At the DFT-PBEsol level, the (11-20) surface of Ni2Be3Si (P-3m1) (no spin) shows a work function φ of 5.09 eV.